Calculated properties

r2SCAN+rVV10//rev-vdW-DF2 gives the ligand dissociation step Al(CH₃CH(CH₂)CH₃)F_ads → AlF_ads + CH₃CH(CH₂)CH₃_ads on the Al-terminated Ni₂Al₃(101̄1) slab (remark: this method puts whole depositions too far uphill) a reaction energy (each species adsorbed separately) of -0.22 eV. RPBE//rev-vdW-DF2 gives the reaction CH3CH2OH* → CH3CH2O* + H* on Ir(111) precovered with 2.9 CH2CHCH2 per nm² (1.03 nm² cell) (remark: not checked against measurements; the layer rearranges into a higher form than its reference, and a lower one may exist) a reaction energy (each species adsorbed separately) of 0.67 eV. rev-vdW-DF2 gives the reaction SiCl2I2* → SiClI2* + Cl* on Si-terminated ZrSi2(021) (axes c < a < b) (remark: not checked against measurements) a reaction energy (each species adsorbed separately) of -1.56 eV. rev-vdW-DF2//r2SCAN+rVV10 gives the etch step *Ti + *OH + HF(g) + HF(g) → *Ti-F + HF(g) + H2O(g) (HF turning OH into H2O, with a second HF as the proton's relay, with its F going to Ti) on hydroxylated tetragonal SrTiO₃ (001), SrO termination, with bridging OH (shared by two Sr) at 3.3 per nm² and lattice OH at 3.3 per nm² (cell area 1.21 nm²) (remark: not checked against measurements; the surface is metastable, as it has a lower form) a reaction energy (from the separated reactants to the separated products) of -0.30 eV. rev-vdW-DF2 gives the bond-breaking step Al(C₂H₅)Cl* → AlCl* + C₂H₅* on η2-CuAl(001) (b < c < a) terminated in Al/Cu (remark: this method puts whole depositions too far uphill) a reaction energy (each species adsorbed separately) of 0.00 eV. optB88-vdW//rev-vdW-DF2 predicts that CHCCCHCHO* → CHCCCHCO* + H* on Rh(100) (remark: not checked against measurements) has a reaction energy (each species adsorbed separately) of -0.32 eV. RPBE//r2SCAN+rVV10 gives the reaction PH2* + H* → PH* + H2(g) (elimination from an adsorbed fragment; the group's H leaves with the other site's H, and its P atom bonds to that site) at two bonded surface atoms (Ga-PH2 and P-H) on otherwise clean GaP(110) surface (simulation cell of area 1.25 nm²) (remark: not checked against measurements; the surface rearranged as it relaxed) a reaction energy (to the separated products) of 0.91 eV, a reaction energy (to the adsorbed products, before desorption) of 0.95 eV and a desorption energy of the gaseous product of -0.04 eV. rev-vdW-DF2 gives HBr* + O* → OH* + Br* on the Mo/Si-terminated (110) surface of tetragonal MoSi₂ (remark: not checked against measurements) a reaction energy (each species adsorbed separately) of -0.86 eV. r2SCAN+rVV10 predicts that the reaction Si-Si + CH3OH → Si-OCH3 + H-Si of one molecule with one Si-Si bond in hydrogenated amorphous silicon, with 10% H (modelled as H12Si108) (at one 2.29 Å bond picked as typical, with the attacked Si bonded to 2 H and 2 Si, and the leaving Si to 4 Si at angles of 101°, 103° and 132° to the bond) (remark: this method missed its lab check on reaction energies; a learned potential made the glass; other bonds change too; some cells of the glass have a lower form; the attacked bond doesn't fully break) has a reaction energy (from the free gas and the empty glass, negative if favourable) of 1.75 eV. r2SCAN on r2SCAN+rVV10 geometries gives the reaction Se-Se + HCl → Se-Cl + H-Se of one molecule with one Se-Se bond in As₂Se₃ (amorphous) (at one 2.35 Å bond picked for a low transition state and for a low product, with the attacked Se bonded to 1 Se and 1 As, and the leaving Se to 1 Se and 1 As at an angle of 92° to the bond) (remark: the same calculation in r2SCAN+rVV10 missed its lab check on reaction energies; a learned potential made the glass) a reaction energy (from the free gas and the empty glass, negative if favourable) of 0.53 eV. RPBE//r2SCAN+rVV10 gives the etch step *OH + *OH → *O + H2O(g) (H2O forming from OH and a neighbouring OH; once the site has reacted with 2 HF) on clean m-ZrO₂ (001) surface (in-plane cell area of 1.07 nm²) (remark: not checked against measurements; the initial surface may have a lower form; the surface is metastable, as it has a lower form) a reaction energy (to the separated products) of 1.54 eV and a reaction energy (to the adsorbed products, before desorption) of 0.70 eV. HSE06-D3(BJ)//r2SCAN+rVV10 gives the reaction Mg-O-H* + Zr(NMe2)4 → Mg-O-Zr(NMe2)3* + HNMe2 (next cycle's ligand exchange; following O-H* + MgCp2 → O-Mg(C5H5)* + CpH and then O-Mg(C5H5)* + H2O → O-Mg(OH)* + CpH; the grafted Mg is bonded to two O and one OH of the surface) on α-cristobalite SiO2(101) with 4.9 single silanols per nm² (1.63 nm² cell) (remark: not checked against measurements; the starting surface has a lower form) a reaction energy (from the separated reactants to the separated products) of -1.60 eV, a reaction energy (from the separated reactants to the adsorbed products, before desorption) of -2.82 eV and a desorption energy of the gaseous product of 1.22 eV. rev-vdW-DF2 predicts that the CuCl* dissociation step to Cu* + Cl* on θ-phase CuAl₂(001), Al termination, 5.5 Cu per nm² precoverage (A = 1.46 nm²) (remark: this method puts whole depositions too far uphill; an adsorbed state may be short-lived; the surface itself rearranges; the layer has a lower arrangement that the search missed) has a reaction energy (each species adsorbed separately) of -0.41 eV. RPBE//rev-vdW-DF2 predicts that the surface reaction C₂H₆_ads → C₂H₅_ads + H_ads on RuAl(110), Al/Ru termination (remark: not checked against measurements) has a reaction energy (each species adsorbed separately) of 0.14 eV. HSE06-D3(BJ)//r2SCAN+rVV10 with a CCSD(T) cluster correction predicts that the etch step (*Si)(*SiF)SiF2 + F(g) → (*SiF)SiF3 + *Si• (F• breaking the Si-Si back bond; once the site has reacted with 1 F2) on F-covered Si(110) with one adatom bound to each topmost Si (in-plane cell area of 1.25 nm²) (remark: not checked against measurements) has a reaction energy (from the separated reactants to the product) of -4.11 eV. PBE0-D3(BJ) on r2SCAN+rVV10 geometries gives the reaction W-O + H2O → W-OH + H-O of one molecule with one W-O bond in WO₃ (amorphous) (attack on the W of an WO6 unit at one 2.06 Å bond chosen for a low saddle point, leaving O shared by 2 W with a bridging angle of 105°) (remark: the same calculation in r2SCAN+rVV10 missed its lab check on reaction energies; a learned potential made the glass; other bonds change too; its cells are open ones, with large voids; the search is unsure in glasses with a metal; the molecule falls apart with no barrier; includes a lasting rearrangement of the glass) a reaction energy (from the free gas and the empty glass, negative if favourable) of -0.47 eV. optB88-vdW//rev-vdW-DF2 gives the dissociation step *SiCl₂N(CH₃)₂ → *N(CH₃)₂ + *SiCl₂ on the (0001) facet of Ti₅Si₃ terminated by both Si and Ti (remark: not checked against measurements; the program warned about an electronic state) a reaction energy (each species adsorbed separately) of -0.18 eV. r2SCAN+rVV10//rev-vdW-DF2 gives SiCl2SiCl3* → SiCl3* + SiCl2* on Si-terminated Mo5Si3(110) (remark: not checked against measurements) a reaction energy (each species adsorbed separately) of -0.59 eV. RPBE//rev-vdW-DF2 gives dissociation of adsorbed CH₃CH(CH₃)NCHCH into CH₃C(CH₃)NCHCH* and H* on Al-terminated NiAl(100) (remark: not checked against measurements) a reaction energy (each species adsorbed separately) of 0.33 eV. rev-vdW-DF2 predicts that the reaction H2* → 2 H* on Al-terminated Al3Ta(110) precovered with 2.9 I per nm² (1.4 nm² cell) (remark: not checked against measurements) has a reaction energy (each species adsorbed separately) of -0.54 eV. HSE06-D3(BJ)//r2SCAN+rVV10 predicts that the reaction As(CH3)3(g) → As(CH3)2* + CH3* (dissociative adsorption; As(CH3)2 goes to the Sb atom and CH3 to the Ga atom) at two bonded surface atoms (bare Ga and bare Sb) on bare GaSb(110) surface (surface supercell of 1.58 nm²) (remark: not checked against measurements; one fragment hasn't reached its own site; other bonds change too) has a reaction energy (from the separated reactants to the product) of 1.19 eV. rev-vdW-DF2 gives CH₂CHCHO* → CH₂CHCO* + H* on Ni(111) (remark: not checked against measurements) a reaction energy (each species adsorbed separately) of -0.03 eV. RPBE//rev-vdW-DF2 gives the reaction cyclo[CH2CH2CHCHCH]* → CpH* + H* on Al-terminated D023-ZrAl3(110) (remark: not checked against measurements) a reaction energy (each species adsorbed separately) of 0.32 eV. r2SCAN+rVV10 predicts that the reaction Ga-O + CH3OH → Ga-OCH3 + H-O of one molecule with one Ga-O bond in InGaZnO₄ (amorphous) (for one 1.84 Å Ga–O bond chosen for its low-energy transition state, attacked Ga coordinated by 4 O, leaving O by 3 Ga, Ga–O–Ga angles 114° and 152° to that bond) (remark: this method missed its lab check on reaction energies; a learned potential made the glass; other bonds change too; the search is unsure in glasses with a metal; the attacked bond doesn't fully break) has a reaction energy (from the free gas and the empty glass, negative if favourable) of 0.46 eV.